Computed values

HSE predicts that PdHf7Zr8O32 (P1) has a theoretical band gap of 3.16 eV. r2SCAN+rVV10 predicts that monoclinic In4Au2Yb (P21/m) has a density of 10.85 g/cm³, an energy above competing phases of 4 meV/atom, a cohesive energy of 3.41 eV/atom and a states at Fermi level of 0.39 per eV per atom. r2SCAN+rVV10 gives Sr2Pr2NiCrO8 (Amm2) a density-of-states mass of the electrons of 3.32 mₑ, a density-of-states mass of the holes of 1.64 mₑ, an electrons' least distance to the next band, among the states near their edge of 1.87 eV, an electron mass in the lightest direction of 1.96 mₑ, an electron mass in the heaviest direction of 23.32 mₑ and a distance from the electrons' edge to the other spin's of 1.35 eV. r²SCAN gives LuCuS2 (Pnma) a density of 6.38 g/cm³, an energy above competing phases of -16 meV/atom and a cohesive energy of 5.09 eV/atom. r²SCAN gives rhombohedral ScCu3Se3 (R-3) an energy of formation of -0.79 eV per atom. r²SCAN predicts that hexagonal Ru5Ta (P-62m) has a shear modulus of 155 GPa and a Young's modulus of 397 GPa. r²SCAN predicts that cubic ytterbium stannate (Yb2Sn2O7) (Fd-3m) has a shear modulus of 103 GPa and a Young's modulus of 261 GPa. r2SCAN+rVV10 gives a (111) slab of cubic actinium trihydride (AcH3) (Fm-3m) (atoms: as cut, against: InP) a semilocal ionisation energy of 3.90 eV and a semilocal electron affinity of 2.86 eV. HSE gives orthorhombic sodium peroxide (Na2O2) (Immm) a theoretical band gap of 3.93 eV. a fit to the RPA's screening (on r2SCAN's bands) gives trigonal Zn4CaO5 (P3m1) an inverse range of the screening of 1.35 Å⁻¹. r²SCAN gives Sr2Cd3 (Cmcm) a shear modulus of 12 GPa and a Young's modulus of 33 GPa. r2SCAN+rVV10 gives tetragonal Hg4Te3S (P-4m2) a net moment of 0.00 μB per atom. r2SCAN, for its lowest face predicts that tetragonal TaTi4C4 (I4/m) has a surface energy of 1.85 J/m² and a work function of 3.89 eV. r²SCAN gives Ca3Ag3GeP2 (P-62m) a shear modulus of 41 GPa and a Young's modulus of 104 GPa. r2SCAN+rVV10 predicts that NaAu2Sb2 (C2/m) has an energy of formation of -0.23 eV per atom. r²SCAN gives orthorhombic In2Au2SrNa (Pmn21) a volume of 24.9 Å³ per atom. r2SCAN+rVV10 predicts that tetragonal Bi6AcSr (P4/mmm) has a density of 10.16 g/cm³, an energy above competing phases of 21 meV/atom, a cohesive energy of 3.21 eV/atom and a states at Fermi level of 0.46 per eV per atom. optB86b-vdW gives tetragonal Ta5Se2 (I4/mmm) a barrier to sliding of 7.76 meV/Å² and a barrier to sliding, at the harder gap if there are two of 7.76 meV/Å². r²SCAN gives tetragonal Al2Pt2Ca (P4/nmm) a volume of 18.4 Å³ per atom. r²SCAN predicts that rhombohedral Al5Zn12La2 (01-11) (R-3m) has a surface energy of 0.97 J/m². r2SCAN+rVV10 gives SrMg3In2 (C2/m) a shear modulus of 20 GPa and a Young's modulus of 51 GPa. r²SCAN predicts that the (101) surface of ZrVFe (Amm2) has a surface energy of 2.43 J/m². r²SCAN gives rhombohedral MoW6 (10-11) (R-3) a surface energy of 3.77 J/m². HSE predicts that K3SbO4 (P2/c) has a theoretical least direct gap of 3.85 eV and a theoretical band gap with spin-orbit coupling of 3.73 eV.